Calculated properties

Zr on Y's site in cubic Y2O3 (space group Ia-3) (charge 0, spin 1/2, on the Y site with 6 O at a mean 2.28 Å, about C3 symmetry, nucleus: Zr with 6 O at 2.17 to 2.25 Å, part of the defect and with the most spin) was studied in DD-PBE0 on HSE06 geometries, where its local spin population from Voronoi analysis equals 0.475 electrons.
Within G0W0@ωB97X-D3(BJ)//ωB97X-D3(BJ), gaseous ZnEt(NCO) (name: ethyl(isocyanato)zinc) is found to have an electron binding energy of occupied level 1, numbered downward from the highest with degenerate levels taken together of 10.6 eV.
Ti substituting for Co at the coincidence interface of Si-terminated CoSi2(111) with Ti(0001) (area per solute 0.86 nm², surface cell ratio 7:12, relative rotation 10.9°, residual Ti strain -2.2% / -2.2%) was studied in PBEsol (remark: not checked against measurements; an idealized interface, with no sites tried inside the Ti; the partner has distorted; holds only for this coverage, and its sign changes in a wider cell; the interface was relaxed in a higher electronic state; the solute relaxes over 1 Å off that site), where its segregation energy from its most stable form, off the lattice sites beside an empty Co site, in bulk CoSi2 (negative if bound) (most stable site) equals -0.11 eV.
Within HSE06, an yttrium–nitrogen defect pair (Y_Ge–N_O) in quartz-type GeO2 (Q = 0, S = 1, ~C1) is found to have a total spin population on the Ge atoms of 0.01 electrons, a total spin population on the N atoms of 1.87 electrons, a total spin population on the O atoms of 0.13 electrons and a total spin population on the Y atoms of 0.00 electrons.
Within HSE06 on r2SCAN geometries, an O atom (bonded to 2 In and 1 Ga at 1.84 to 2.12 Å) in amorphous In-Ga-O with In:Ga = 1:2 (defect-free, melt-quenched sample 4) (remark: such values missed their lab check; a learned potential made the glass) is found to have a ¹⁷O NMR quadrupolar coupling parameter C_Q of 6.07 MHz.
The band of the antisymmetric Ti-O stretch of O bonded to Mo and three Ti (one mode per cell) at the reacting site after the step O-H* + MoO2Cl2 → O-MoO2Cl* + HCl on O-capped TiN(111), 1 ML O at next-layer N sites, H on one O in three (simulation cell of 0.9 nm²) was studied in r2SCAN+rVV10 (remark: an idealized termination; the product may have lower forms), where its mean internuclear distance r of the bonds taking part in the stretch equals 2.125 Å and its axial component of the bond's Cartesian interatomic force constant equals 1.4 eV/Å².
an undercoordinated As atom with a dangling bond and back bonds to two Ga and one In near the interface between Al2O3 and (110) In0.5Ga0.5As (1.0 Å into the In0.5Ga0.5As from interface 1, the upper (110) face of In0.5Ga0.5As against Al2O3, total charge 0, reaction: As• + NH3 → As-NH2 + H) was studied in r2SCAN + transition-state theory with a kT/h prefactor (remark: one path at one site in one model; the released atom ends up bonded, not free; an end point may not be fully relaxed; more than one step, with one saddle converged; not checked against measurements), where its log10 of the ZPE-corrected reverse rate constant in s⁻¹ at 125 °C equals 3.7 and its log10 of the ZPE-corrected reverse rate constant in s⁻¹ at 400 °C equals 7.7.
interfacial Cr in the Cu(111)/Ta-TaN(0001) coincidence interface (Ta-terminated TaN, WC structure type) (interfacial solute density of one atom per 0.66 nm², 4:3 surface cells in coincidence at 30°, TaN side strained by -0.6% and -0.6%) was studied in r²SCAN (remark: not checked against measurements; an idealized interface, with no sites tried inside the TaN), where its impurity segregation energy from substitutional solution in bulk copper, energetically most favourable site (negative if bound) equals -0.13 eV.
Within HSE06 on r2SCAN geometries, a Zn atom (bonded to 4 O at 1.94 to 2.02 Å) (the higher in coupling of 2 such) in amorphous multicomponent oxide with In, Ga and Zn cations in a mole ratio of 1:1:4 (defect-free, melt-quenched sample 6) (remark: such values missed their lab check; a learned potential made the glass) is found to have a ⁶⁷Zn quadrupolar coupling constant C_Q of 23.7 MHz.
The recoil ejection of Zn from the surface of wurtzite ZnO (10-10) slab, initially bare and then modified by exchanging O for 2 F (0.7 per nm²) (one trajectory following a 9.324 eV push of Zn directly away from the surface along its normal, 2 Zn-O and 2 Zn-F bonds holding it, 1.36 Å beneath the uppermost atom, 1.34 nm² cell at 0 K) was studied in r2SCAN molecular dynamics, where its ΔE_pot(t = 10.09 fs) equals 1.38 eV, its ΔE_pot(t = 22.37 fs) equals 2.43 eV, its ΔE_pot(t = 37.25 fs) equals 4.78 eV, its ΔE_pot(t = 54.99 fs) equals 6.29 eV, its ΔE_pot(t = 72.99 fs) equals 6.48 eV and its ΔE_pot(t = 96.99 fs) equals 6.65 eV.
Within PBE0-D3(BJ)/SMD//B3LYP-D4, the reaction of H3PO4 with Zn(OH)(H2O)2–SeH (model compound for ZnSe) that cleaves the Zn–Se linkage in aqueous solution (microsolvated by 3 extra waters, 1 mol/L etchant, metal binds the entering ligand first) (remark: this method missed its lab check; the metal has fewer neighbors than in many solids, so may react far more easily than its film; the metal may hold too few waters; ωB97M-V's barriers on metals are below measured ones) is found to have an overall free-energy barrier ΔG‡ (25 °C, largest climb from the reactants or any earlier minimum) of 57.8 kJ/mol and a lg(k/s⁻¹) per bond from Eyring theory at 25 °C and c(etchant) = 1 mol/L of 2.7.
Within r2SCAN ΔSCF on r2SCAN+rVV10 geometries, a C atom (bonded to 2 H, C and Al; one of 3 alike) of intact adsorbed AlEt3 on AlN(0001) with its top Al layer fully capped by NH2 and NH3 in a 3:1 ratio (surface coverage 1.00 nm⁻²) (remark: not checked against measurements; the slab has an unscreened polarization field) is found to have a C 1s binding energy shift relative to C bonded to 2 H, C and Al in gas-phase triethylaluminum of -2.31 eV, an initial-state effect on the C 1s BE shift, referenced to C with 2 H, C and Al neighbours in gas-phase triethylaluminium of -1.27 eV and a final-state relaxation contribution to the C 1s XPS shift relative to C bonded to 2 H, C and Al in the gas-phase AlEt3 molecule of -1.04 eV.
the zinc-blende phase of Al0.75Sc0.25N in which silicon substitutes for 2.08% of the cations and carbon for 2.08% of the anions (zero external stress, random alloy modelled by one Al35Sc12SiCN47 SQS) was studied in r2SCAN+rVV10 (remark: not checked against measurements), where its relative energy (wurtzite phase = 0) equals 94.6 meV per formula unit.
Within RPBE ΔSCF on r2SCAN+rVV10 geometries, a surface Ti atom (bonded to 8 Si, and to Cl of the adsorbate; level with the adsorbate-free surface's top heavy atom; one of 3 alike) beside reacted WCl5 (split into Cl4W (on Si and Ti) and Cl (on Ti)) on clean C54-TiSi2(001) slab (surface coverage 0.64 nm⁻²) (remark: its lab check passed, but had no case like this; the thin slab distorts; the surface is metastable, as it has a lower form; other products may be lower) is found to have a binding energy offset of the titanium 2p3/2 photoemission peak from the substrate's own peak of 0.56 eV.
A sodium substitutional on aluminum (Na_Al) in Al2SbAs (space group No. 115) (alloy with ordered site occupancies) was studied in HSE06, where its r_min(Na–As), charge state q = 0 equals 2.67 Å, its Na off-site displacement, q = 0 equals 0.72 Å, its r_min(Na–As), charge state q = -1 equals 2.65 Å, its Na off-site displacement, q = -1 equals 0.41 Å, its r_min(Na–As), charge state q = -2 equals 2.66 Å and its Na off-site displacement, q = -2 equals 0.38 Å.
Within harmonic transition-state theory on r2SCAN+rVV10//rev-vdW-DF2, the decomposition of surface-bound SiH2Br2 to surface-bound SiH2Br and Br on Si-terminated ZrSi2(021) (c < a < b) (remark: the same calculation in rev-vdW-DF2 missed its lab check on barriers; the saddle is mainly another motion than the bond's breaking) is found to have a log10 of the forward rate constant in s⁻¹ at 200 °C of 10.5, a log10 of the forward rate constant in s⁻¹ at 300 °C of 10.9, a log10 of the forward rate constant in s⁻¹ at 400 °C of 11.2, a log10 of the site-normalized backward rate constant in s⁻¹ at unit coverages, 300 °C of -5.1 and a log10 of the reactive sticking coefficient at 300 °C of -1.6.
The band of the Ga-N stretch of N bonded to three Ga and Hf (one mode per cell) at the reacting site after the step Hf(NMe2)4 → Hf(NMe2)3* + NMe2* on bare (10-10) facet of GaN (simulation cell of 1.0 nm²) was studied in PBEsol (remark: not checked against measurements; the product may have lower forms; rough, from few k-points), where its IR intensity per cell summed over both in-plane directions equals 13 km/mol.
a free-standing TiO2(110) thin film (rutile, P42/mnm, 6 cation layers) (2×1 in-plane supercell, bare slab, 1 Be replacing Ti plus 1 O vacancy in a 38 Å² cell, dopants in the topmost cation layer) was studied in r2SCAN+rVV10 (remark: not checked against measurements), where its mean change on doping in the bond vectors of cation layer 1, counted from the face near the dopants equals 0.75 Å, its mean change on doping in the bond vectors of cation layer 2, counted from the face near the dopants equals 0.11 Å, its mean change on doping in the bond vectors of cation layer 3, counted from the face near the dopants equals 0.04 Å, its mean change on doping in the bond vectors of cation layer 4, counted from the face near the dopants equals 0.02 Å, its mean change on doping in the bond vectors of cation layer 5, counted from the face near the dopants equals 0.01 Å and its mean change on doping in the bond vectors of cation layer 6, counted from the face near the dopants equals 0.01 Å.
Al(N(CH3)2)Br adsorbed on Al-terminated D023-ZrAl3(110) was studied in RPBE//rev-vdW-DF2 (remark: the same calculation in rev-vdW-DF2 missed its lab check), where its formation energy E_f with respect to solid aluminum and gaseous HBr, CH4, NH3 and H2 equals -0.10 eV.
Within rev-vdW-DF2, RhCl(PF3)2* → RhCl(PF3)* + PF3* on Rh(211) precovered with 5.6 Cl atoms/nm² (A = 1.78 nm²) (remark: this method missed its lab check on clean surfaces' barriers) is found to have an apparent activation energy relative to the gas-phase reactant of -2.88 eV.
gaseous Co(CO)(NO)(PMe3) (name: carbonyl(nitrosyl)(trimethylphosphine)cobalt) was studied in ωB97M-V without VV10//ωB97X-D3(BJ) (remark: spin-contaminated), where its μ equals 5.94 D.
an As vacancy near the interface of In0.5Ga0.5As strained in-plane to the InP(001) lattice (depth in In0.5Ga0.5As = 6.6 Å relative to interface 1, first-shell neighbours 2×Ga, 2×In) was studied in TASK (remark: one site in one model; the defect moves or rebonds away from this site; not converged with the cell's size; the same calculation in HSE06 missed its lab check), where its spacing of the (q/q−1) and (q+1/q) charge transition levels, U_eff = ε(q/q−1) − ε(q+1/q), at q = -2 equals -0.17 eV.
A zinc–carbon defect pair (Zn_Al–C_Al) in alpha-Al2O3 (space group No. 167) (charge +1, spin 1/2, about C1 symmetry, nucleus: Al with 6 O at 1.86 to 1.96 Å, 1.91 Å from the atom with the most spin) was studied in PBEsol on HSE06 geometries (remark: the isotropic part lacks core polarization), where its ²⁷Al isotropic hyperfine coupling constant equals -13.7 MHz and its b(²⁷Al) = (A_∥ − A_iso)/2 equals 0.67 MHz.
Within HSE06 on r2SCAN geometries, an In atom (bonded to 5 O; 3.35 Å from the defect) at interstitial H (charge -1; as H on metal; nearest metals Zn at 1.6 Å, Ga at 1.8 Å, In at 3.1 Å, In at 3.3 Å and In at 3.3 Å) in amorphous multicomponent oxide with In, Ga and Zn cations in a mole ratio of 3:1:1 (remark: such values missed their lab check, which had only other elements; a learned potential made the glass; usually not the lowest form at this charge) is found to have a C_Q (e²qQ/h) of ¹¹⁵In of 238 MHz.
Within r²SCAN, an oxygen–hafnium defect pair (O_i–Hf_In) in bixbyite In2O3 (space group No. 206) (charge -1, C1 symmetry, atom: the defect's O, with 1 Hf, 3 In and 6 O as neighbours) is found to have a largest wavenumber from the one-atom partial Hessian (rest of the lattice frozen) of 624 cm⁻¹, a single-atom vibrational frequency along the axis of intermediate stiffness with all other atoms frozen of 516 cm⁻¹ and an Einstein wavenumber along the softest principal axis (all other atoms fixed) of 330 cm⁻¹.
An O atom (bonded to 3 Al at 1.74 to 1.84 Å; 3.3 Å from the defect's centre; 1.4 Å into the amorphous Al2O3 from the interface at the N face (000-1) of Al0.25Ga0.75N) at an N dangling bond (backed by two Ga and one Al) with O in place of the N (charge 0; 1.2 Å into the Al0.25Ga0.75N from the interface at the N face (000-1) of Al0.25Ga0.75N) in a stack of Al2O3 on (0001)-oriented Al0.25Ga0.75N was studied in HSE06 ΔSCF (remark: atoms' shifts narrowly missed their lab check; one small model of the interface; the glass has partly ordered), where its O 1s XPS peak shift toward higher binding energy from the average position inside the amorphous Al2O3 before the defect is introduced equals 0.17 eV.
gaseous SbF2 (name: antimony difluoride) was studied in G0W0@ωB97X-D3(BJ)//ωB97X-D3(BJ) (remark: not checked against measurements), where its electron binding energy of occupied level 1, numbered downward from the highest with degenerate levels taken together equals 8.8 eV, its electron binding energy of occupied level 2, numbered downward from the highest with degenerate levels taken together equals 12.7 eV, its electron binding energy of occupied level 3, numbered downward from the highest with degenerate levels taken together equals 13.3 eV, its electron binding energy of occupied level 4, numbered downward from the highest with degenerate levels taken together equals 14.5 eV, its electron binding energy of occupied level 5, numbered downward from the highest with degenerate levels taken together equals 14.9 eV and its electron binding energy of occupied level 6, numbered downward from the highest with degenerate levels taken together equals 15.0 eV.
Within HSE06 ΔSCF on r2SCAN geometries, a magnesium–aluminum defect pair (Mg_C–Al_C) in diamond (C) (charge -1, atom: C with 3 C at 1.51 to 1.52 Å and 1 Al at 1.87 Å, 1.9 Å from the defect) (remark: such values missed their lab check; one k-point can split like atoms by about 0.3 eV) is found to have a change in carbon 1s binding energy from its perfect-crystal value of -3.29 eV.
Within ωB97M-V/C-PCM//B3LYP-D4 with no outer waters and a literature proton hydration energy, [Cr(C2H5O7P2)(H2O)4] = [Cr(C2H5O7P2)(OH)(H2O)3]⁻ + H⁺ in aqueous solution (ligand, in any protonation state: 1-hydroxyethane-1,1-diphosphonate) (remark: the same calculation in ωB97M-V/SMD missed its lab check) is found to have an acidity constant pK_a at 25 °C of 3.0.
A lanthanum substitutional on aluminum (La_Al) in Ru2Al3 (space group No. 139) (lowest of the nonequivalent sites, elemental-reference or zero-vacancy-energy bounds for the rich limits, equilibrium with other compounds disregarded) was studied in RPBE on r2SCAN geometries (remark: not checked against measurements), where its La impurity formation energy in the Ru-rich limit, referenced to bulk La equals 1.96 eV and its La impurity formation energy in the Al-rich limit, referenced to bulk La equals 3.09 eV.
Within ωB97M(2) with measured sublimation enthalpies and rev-vdW-DF2's formation energy of the solid, the reaction Ni(EtCp)2(g) + 1/2 [Al(N(CH3)2)3]2(g) → NiAl(s) + 2 cyclo[C(CHCH3)CHCHCHCH](g) + 3/2 HN(CH3)2(g) + 3/2 CH3NCH2(g) + H2(g) (remark: the same calculation in ωB97M-V missed its lab check) is found to have a reaction enthalpy at 298 K of 4.80 eV.
Within PBEsol on rescaled r2SCAN geometries, an added hydrogen atom in amorphous Ru70Ta30 (single configuration, highest saddle point along the easiest infinite (percolating) pathway, Ru/Ru/Ta neighbours at 1.70/1.76/1.98 Å, no zero-point correction) (remark: the same calculation in r2SCAN missed its lab check on diffusion barriers; for H in metallic glasses such barriers are mostly above the measured ones; a learned potential made the glass) is found to have an E_a,perm (per atom, vs. H2 gas) of 0.18 eV and an E_a,diff of 0.67 eV.